Crystal  Symmetry  Case  Method  Remark  Result  expt.
CrMoN5Ti3  I4mm  -  PBEsol  not the ground state  volumetric mass density 6.491 g/cc; mean distance to the closest neighbouring atom 2.056 angstrom; lattice constant a 2.964 angstrom; c lattice constant 21.06 angstrom; ⟨d⟩ from the Mo site to its 6 NNs 2.119 angstrom  -
CPbSiSn  Pmn21  -  PBEsol  -  volumetric mass density 7.637 g/cc; mean distance to the closest neighbouring atom 2.284 angstrom; lattice constant a 3.177 angstrom; unit-cell edge length b 9.496 angstrom; c lattice constant 5.275 angstrom; d_avg (Pb site to first-shell neighbours) 3.015 angstrom  -
NiPd2PtSi4  Pm  -  PBEsol  -  volumetric mass density 8.603 g/cc; mean distance to the closest neighbouring atom 2.372 angstrom; lattice constant a 5.454 angstrom; unit-cell edge length b 3.471 angstrom; c lattice constant 5.903 angstrom; conventional unit cell angle β 90.26 deg  -
CdMnTe2  P-3m1  -  PBE  -  volumetric mass density 6.595 g/cc; mean distance to the closest neighbouring atom 2.948 angstrom; lattice constant a 4.223 angstrom; c lattice constant 6.890 angstrom; ⟨d⟩ from the Cd site to its 8 NNs 3.160 angstrom  -
FeMnNi6  Pmm2  -  PBEsol  -  volumetric mass density 8.990 g/cc; mean distance to the closest neighbouring atom 2.454 angstrom; lattice constant a 4.015 angstrom; unit-cell edge length b 4.952 angstrom; c lattice constant 4.301 angstrom; ⟨d⟩ from the Fe site to its 12 NNs 2.471 angstrom  -
CoCuNb6  Pm-3  +1.6% uniaxial strain along [001]  r2SCAN  -  volumetric mass density 8.556 g/cc; mean distance to the closest neighbouring atom 2.592 angstrom; minimum first-shell distance around Nb 2.494 angstrom; longest Nb bond length in the first coordination shell 3.139 angstrom; mean strain normal to the load axis -0.339 %  -
δ1-molybdenum mononitride  -  -  r2SCAN+D3(BJ)  -  volumetric mass density 9.114 g/cc; mean distance to the closest neighbouring atom 2.175 angstrom; lattice constant a 2.855 angstrom; c lattice constant 2.838 angstrom; minimum Mo–neighbor distance d_min 2.175 angstrom  a = 2.87, c = 2.81 Å (Bh); MoN (hexagonal): density 9.18 g/cm³ (theoretical (full) density)
Cd2ClP  P4mm  -  rev-vdW-DF2  -  volumetric mass density 4.995 g/cc; mean distance to the closest neighbouring atom 2.644 angstrom; lattice constant a 4.635 angstrom; c lattice constant 4.508 angstrom; ⟨d⟩ from the Cd site to its 4 NNs 2.722 angstrom  -
C3NTi4  R-3m  -  PBEsol  -  volumetric mass density 5.143 g/cc; mean distance to the closest neighbouring atom 2.121 angstrom; lattice constant a 3.022 angstrom; c lattice constant 29.57 angstrom; ⟨d⟩ from the Ti site to its 6 NNs 2.136 angstrom  -
ordered Cd0.5Zn0.5SnO3  R3  -  PBEsol  -  volumetric mass density 6.956 g/cc; mean distance to the closest neighbouring atom 2.065 angstrom; lattice constant a 5.415 angstrom; c lattice constant 14.42 angstrom; ⟨d⟩ from the Sn site to its 6 NNs 2.092 angstrom  -
O2Pb3S  P-3m1  -  PBEsol  -  volumetric mass density 9.609 g/cc; mean distance to the closest neighbouring atom 2.654 angstrom; lattice constant a 3.817 angstrom; c lattice constant 9.388 angstrom; ⟨d⟩ from the Pb site to its 6 NNs 2.709 angstrom  -
AgGa3  Cmmm  -  r2SCAN  -  volumetric mass density 7.531 g/cc; mean distance to the closest neighbouring atom 2.832 angstrom; lattice constant a 5.665 angstrom; unit-cell edge length b 8.032 angstrom; c lattice constant 3.073 angstrom; ⟨d⟩ from the Ga site to its 12 NNs 2.916 angstrom  -
YAg2P2  I4/mmm  -  PBEsol  -  volumetric mass density 6.817 g/cc; mean distance to the closest neighbouring atom 2.591 angstrom; lattice constant a 3.895 angstrom; c lattice constant 11.77 angstrom; ⟨d⟩ from the Ag site to its 4 NNs 2.631 angstrom  -
Ni3Pd  Fm-3m  -  PBE  -  volumetric mass density 9.576 g/cc; mean distance to the closest neighbouring atom 2.515 angstrom; lattice constant a 5.808 angstrom; ⟨d⟩ from the Pd site to its 8 NNs 2.515 angstrom  -
rock-salt tin(II) telluride  -  -  r2SCAN  -  volumetric mass density 6.351 g/cc; mean distance to the closest neighbouring atom 3.181 angstrom; lattice constant a 6.363 angstrom; ⟨d⟩ from the Te site to its 6 NNs 3.181 angstrom  density 6.15 g/cm³ (solid at the melting point), a = 6.313 Å (fcc, 298 K)
B2CoPd  Pmn21  -  PBEsol  -  volumetric mass density 8.676 g/cc; mean distance to the closest neighbouring atom 1.976 angstrom; lattice constant a 3.023 angstrom; unit-cell edge length b 5.958 angstrom; c lattice constant 3.974 angstrom; ⟨d⟩ from the Pd site to its 7 NNs 2.386 angstrom  -